Computed values

WMoS2Se2, As incorporated on the S sublattice (As_S) (next to 2 Mo and 1 W) in a sheet, 1 in 12 / vdW-DF-cx (remark: doubtful) / workfunction: 5.41 eV
beta-MoB2, Na incorporated on the Mo sublattice (Na_Mo), 1 in 8 / DFT-HSE06 / energy of substitution: 3.88 eV
BeCd2SeTe2 (space group Imm2), (010) surface, 8.5 Å film / TASK / calculated smallest valence-to-conduction band gap at the same k-point: 2.426 eV
Sc3Ni2Ga (space group P4/mmm), Mn incorporated on the Ni sublattice (Mn_Ni), 1 in 8 / DFT-PBEsol / energy of substitution: 1.19 eV
Ga2AlBAs4 (space group R3m), (11-20) face, 3.9 Å film / DFT-r2SCAN / ionization potential (IP): 5.66 eV
MgAg6Al (space group P4/mmm), neutral vacant Al site (Va_Al), 32-atom cell / MS1 / electronic DOS in a window of about ±0.4 eV centered on the Fermi energy: 0.288 states/eV per atom
Ba4Pd3Cu (space group Pmm2), Li incorporated on the Pd sublattice (Li_Pd) (site 1 of 3), 1 in 12 / DFT-r2SCAN / electronic DOS in a window of about ±0.4 eV centered on the Fermi energy: 0.507 states/eV per atom
CdHg3Zn2S6 (space group Cm), neutral Cd-on-Zn antisite defect (Cd_Zn) (site 1 of 2), 36-atom cell, from the pure elements / DFT (LDA) / E_f: 0.13 eV
ScSb (space group P63/mmc) / rMS-RPBEl (remark: doubtful) / electronic DOS in a window of about ±0.4 eV centered on the Fermi energy: 0.200 states/eV per atom
Sr4RuFeO8 (space group Cmmm), neutral Sr interstitial, 28-atom cell / DFT-r2SCAN / largest displacement of a host atom: 0.502 angstrom
TlF, (010)-cut slab, about 9 Å thick, with In for the outermost Tl / HSEsol / ionization potential (IP): 5.95 eV
Pb4SnTe5 (space group Immm) / HSE03 / calculated energy gap: 0.80 eV [observed: Pb0.8Sn0.2Te (alloy, Fm-3m): band gap = 0.21 eV (300 K, p-type, electrolyte contact, near-surface region, capacitance-voltage extrapolation)]
SnSi11 (space group P31m), neutral Cu interstitial, 36-atom cell, Sn-rich / DFT (LDA) (remark: doubtful: it includes the strain energy of another functional's geometry) / E_f: 1.14 eV
Fe3N2 (space group Pnma), (1 0 0) face, 11.4 Å film / HISS (remark: doubtful) / workfunction: 3.97 eV
BaCaO2 (space group Pnma), (010) surface, 3.7 Å film / DFT-PBEsol / surface formation energy: 0.55 J/m^2
PtPdSi (space group P4/nmm), neutral Pd-on-Si antisite defect (Pd_Si), 24-atom cell / DFT-PBEsol / electronic DOS in a window of about ±0.4 eV centered on the Fermi energy: 0.364 states/eV per atom
CdHg2ZnTe4 (space group P-4m2), neutral Te interstitial, 32-atom cell / GW (G0W0@r2SCAN) (remark: doubtful: the step to a band edge, which was taken from another method's bands, may not hold here) / calculated largest E_g near the Fermi energy: 0.654 eV / calculated energy of the lowest unoccupied state relative to the highest occupied state: 0.654 eV
Zr2BN (space group Cmcm), (1 0 0) face, 8.3 Å film / r2SCAN+rVV10 / surface formation energy: 2.98 J/m^2
Co4Al5Si (space group C2/m), (010) surface, 5.9 Å film / DFT-r2SCAN / average nearest-neighbor distance ⟨d_NN⟩: 2.340 angstrom / vertical distance between the film's topmost and bottommost nuclei: 4.029 angstrom / min. internuclear distance: 2.246 angstrom
SrPdP (space group P63/mmc), (11-20) face, 10.2 Å film / HSE03 / calculated energy gap: 0.00 eV
MnFe3Ni2 (space group P4mm), (1 1 0) face, 8.0 Å film / HSE12s / calculated energy gap: 0.00 eV
Pb3S2Se (space group C2/c), (010) surface, 19.0 Å film / GAM / CBM depth below vacuum: 3.88 eV
ScNiSn (space group F-43m), (110) surface, 4.3 Å film / DFT-PBEsol / electronic DOS in a window of about ±0.2 eV centered on the Fermi energy: 1.125 states/eV per atom
Ru6Pt (space group R-3m), (11-20) face, 5.4 Å film / DFT-HSE06 (remark: doubtful: it includes the strain energy of another functional's geometry) / surface formation energy: 2.89 J/m^2
CaIn2SnO6 (space group R3), neutral F interstitial defect (F_i), 30-atom cell / DFT-r2SCAN / net μ_spin per cell: 0.997 Bohr magnetons / largest on-site spin moment: 0.201 Bohr magnetons
LiSbS (space group P21/m), (010) surface, 10.9 Å film / HISS+SOC / calculated energy gap: 0.00 eV
Ir5CuAl4 (space group P4/mmm), (1 1 0) face, 6.3 Å film / r2SCAN+rVV10 / workfunction: 5.16 eV
MgGa2Al2 (space group I4/mmm) / DFT-HSE06 (remark: doubtful) / electronic DOS in a window of about ±0.4 eV centered on the Fermi energy: 0.235 states/eV per atom
KH3Cu2P2O8F2 (space group C2/m), neutral vacant O site (Va_O) (site 1 of 3), 36-atom cell / DFT-HSE06 / net μ_spin per cell: 2 Bohr magnetons / largest on-site spin moment: 0.801 Bohr magnetons
RuPdAs (space group F-43m) / HSEsol+SOC / calculated energy gap: 0.00 eV
HfSnS3Te (space group Cm), neutral S-on-Te antisite (next to 3 Hf), 24-atom cell / r2SCAN+D3(BJ) / electronic DOS in a window of about ±0.4 eV centered on the Fermi energy: 0.062 states/eV per atom
Zr2PdH2 (space group I4/mmm), (1 0 0) face, 6.3 Å film / r2SCAN+D3(BJ)-ATM / electronic DOS in a window of about ±0.2 eV centered on the Fermi energy: 0.644 states/eV per atom